DFT results

LAK predicts that CrRh$_{3}$ (Pm$\bar{3}$m, no. 221) (uniaxially strained by +3.6% along [111]) has a N(E) within ~0.2 eV of E$_{F}$ of 1.025 states/eV per atom, a Fermi-surface average of v$_{F}$ of 4.850 10⁵ m/s, a DOS spin polarization near E$_{F}$ of 23.37 % and a largest local spin magnetic moment μ$_{spin}$ of 3.098 μB. DFT-r2SCAN gives InTe (Fm$\bar{3}$m, no. 225) (uniaxially strained by -2.4% along [111]) a N(E) within ~0.2 eV of E$_{F}$ of 0.473 states/eV per atom, a Fermi-surface average of v$_{F}$ of 9.546 10⁵ m/s, a ΔE vs. the undeformed cell of 2.358 meV per atom and a uniaxial tensile stress (negative in compression) of -0.988 GPa. DFT-PBEsol predicts that Ru2PtPdNi4 (Pmm2) (-1% biaxial strain in the (010) plane) has a N(E) within ~0.2 eV of E$_{F}$ of 1.694 states/eV per atom, a ΔE vs. the undeformed cell of 2.452 meV per atom and an average in-plane stress (tensile positive) of -3.243 GPa. DFT-PBEsol predicts that Zr2Sn (I4/mcm) has a N(E) within ~0.2 eV of E$_{F}$ of 0.515 states/eV per atom. mBEEF gives Y$_{2}$TiPd$_{6}$ (P6/mmm, no. 191) (with the lattice vectors of Y$_{2}$TiCu$_{6}$) a N(E) within ~0.2 eV of E$_{F}$ of 0.689 states/eV per atom, a DOS spin polarization near E$_{F}$ of 9.95 % and a largest local spin magnetic moment μ$_{spin}$ of 0.812 μB. DFT-PBEsol predicts that V$_{4}$W$_{3}$ (I4/mmm, no. 139) (sheared by +2.4% between the [110] and [001] axes) has a N(E) within ~0.2 eV of E$_{F}$ of 0.976 states/eV per atom, a ΔE vs. the undeformed cell of 0.532 meV per atom and a shear component of the stress tensor of 0.750 GPa. DFT-r2SCAN gives WPd$_{6}$Ga (P4/mmm, no. 123) a N(E) within ~0.2 eV of E$_{F}$ of 0.651 states/eV per atom. PBEsol+SOC predicts that RbMnS$_{2}$ (I$\bar{4}$m2, no. 119) (remark: not the ground state) has a N(E) within ~0.2 eV of E$_{F}$ of 0.469 states/eV per atom, a largest local spin magnetic moment μ$_{spin}$ of 3.537 μB and a magnitude of the largest atomic orbital magnetic moment of 0.002 μB. DFT-HSE06 gives LiY$_{2}$Cu$_{2}$ (P4/mbm, no. 127) (remark: doubtful) a N(E) within ~0.2 eV of E$_{F}$ of 0.745 states/eV per atom. DFT (LDA) gives CdI2-type HfTe$_{2}$ (-3.6% (0001) biaxial strain, out-of-plane dimension fixed) a N(E) within ~0.2 eV of E$_{F}$ of 0.342 states/eV per atom, a Fermi-surface average of v$_{F}$ of 6.570 10⁵ m/s, a ΔE vs. the undeformed cell of 25.69 meV per atom and an average in-plane stress (tensile positive) of -4.408 GPa. DFT-r2SCAN gives Na4Si3Ge (Pmm2) a N(E) within ~0.2 eV of E$_{F}$ of 0.261 states/eV per atom. DFT-r2SCAN predicts that Ta$_{4}$Mo$_{3}$ (I4/mmm, no. 139) (uniaxially strained by +1% along [100]) has a N(E) within ~0.2 eV of E$_{F}$ of 0.835 states/eV per atom, a ΔE vs. the undeformed cell of 0.992 meV per atom and a uniaxial tensile stress (negative in compression) of 2.220 GPa. r²SCAN+D3(BJ)-ATM+SOC predicts that NbPd$_{2}$ (Immm, no. 71) (uniaxially strained by +1% along [100]) has a N(E) within ~0.2 eV of E$_{F}$ of 0.598 states/eV per atom and a Fermi-surface average of v$_{F}$ of 5.451 10⁵ m/s. DFT-PBEsol gives SnCdTeSe (P4/mmm, no. 123) (at p = 1 GPa) a N(E) within ~0.2 eV of E$_{F}$ of 0.183 states/eV per atom and a Fermi-surface average of v$_{F}$ of 7.680 10⁵ m/s. DFT-PBEsol predicts that MnFeZn$_{4}$ (Immm, no. 71) has a N(E) within ~0.2 eV of E$_{F}$ of 0.557 states/eV per atom, a DOS spin polarization near E$_{F}$ of -43.11 % and a largest local spin magnetic moment μ$_{spin}$ of 3.179 μB. LAK predicts that AgLaPt$_{2}$Al$_{2}$ (P$\bar{3}$m1, no. 164) (with the lattice vectors of MgLaPt$_{2}$Al$_{2}$) has a N(E) within ~0.2 eV of E$_{F}$ of 0.517 states/eV per atom. MS-B86bl predicts that fluorite-type FeSi$_{2}$ has a N(E) within ~0.2 eV of E$_{F}$ of 0.875 states/eV per atom and a Fermi-surface average of v$_{F}$ of 4.134 10⁵ m/s. mBEEF predicts that TaMoCo (P3m1) has a N(E) within ~0.2 eV of E$_{F}$ of 0.817 states/eV per atom, a Fermi-surface average of v$_{F}$ of 3.596 10⁵ m/s, a DOS spin polarization near E$_{F}$ of -15.15 % and a largest local spin magnetic moment μ$_{spin}$ of 1.657 μB. MS-PBEl gives hcp Ru (+1.6% (0001) biaxial strain) a N(E) within ~0.2 eV of E$_{F}$ of 0.775 states/eV per atom, a Fermi-surface average of v$_{F}$ of 6.831 10⁵ m/s, a ΔE vs. the undeformed cell of 14.20 meV per atom and an average in-plane stress (tensile positive) of 10.46 GPa. DFT-PBEsol predicts that HfTa$_{3}$C$_{4}$ (C2/m, no. 12) has a N(E) within ~0.2 eV of E$_{F}$ of 0.288 states/eV per atom. vdW-DF-cx predicts that CoIn (Pm-3m) has a N(E) within ~0.2 eV of E$_{F}$ of 0.704 states/eV per atom, a Fermi-surface average of v$_{F}$ of 3.204 10⁵ m/s, a DOS spin polarization near E$_{F}$ of 32.15 %, an arithmetic mean of the Voigt and Reuss shear moduli of 53.01 GPa, a Hill-averaged Young's modulus of 142.0 GPa and an elastic stiffness constant C$_{11}$ of 178.8 GPa. OFR2 predicts that Ni$_{3}$CoInBi (P$\bar{6}$m2, no. 187) has a N(E) within ~0.2 eV of E$_{F}$ of 0.825 states/eV per atom. DFT-PBEsol predicts that NiAs-type ScTe has a N(E) within ~0.2 eV of E$_{F}$ of 0.800 states/eV per atom. DFT-PBEsol predicts that VAu (P4/mmm, no. 123) (uniaxially strained by -3% along [001]) has a N(E) within ~0.2 eV of E$_{F}$ of 1.336 states/eV per atom, a Fermi-surface average of v$_{F}$ of 3.299 10⁵ m/s, a ΔE vs. the undeformed cell of 5.070 meV per atom and a uniaxial tensile stress (negative in compression) of -2.890 GPa. BLYP gives Fe$_{5}$Pd (P$\bar{3}$m1, no. 164) a N(E) within ~0.2 eV of E$_{F}$ of 1.031 states/eV per atom, a DOS spin polarization near E$_{F}$ of -56.49 % and a largest local spin magnetic moment μ$_{spin}$ of 2.755 μB. SCAN gives WPbS$_{2}$Se$_{2}$ (P3m1, no. 156) a N(E) within ~0.2 eV of E$_{F}$ of 0.339 states/eV per atom. DFT-r2SCAN gives RuNi$_{4}$Al$_{5}$ (P3m1, no. 156) (at p = 2 GPa) a N(E) within ~0.2 eV of E$_{F}$ of 0.628 states/eV per atom. DFT (LDA) gives SrRhCoSnSi (Imm2) a N(E) within ~0.2 eV of E$_{F}$ of 0.414 states/eV per atom. DFT-r2SCAN predicts that Sc$_{4}$RuCo$_{2}$Zn (R$\bar{3}$m, no. 166) has a N(E) within ~0.2 eV of E$_{F}$ of 0.554 states/eV per atom. r²SCAN-L predicts that Sr6AlInO2 (Fm-3m) (+1.5% biaxial strain in the (001) plane) has a N(E) within ~0.2 eV of E$_{F}$ of 0.866 states/eV per atom. vdW-DF-cx predicts that MgGa (C2/m, no. 12) (uniaxially strained by +0.8% along [001]) has a N(E) within ~0.2 eV of E$_{F}$ of 0.383 states/eV per atom and a Fermi-surface average of v$_{F}$ of 10.51 10⁵ m/s. r²SCAN+D3(BJ) gives ZrPt$_{2}$SSe$_{5}$ (P3m1, no. 156) (with the lattice vectors of VPt$_{2}$SSe$_{5}$) a N(E) within ~0.2 eV of E$_{F}$ of 0.130 states/eV per atom.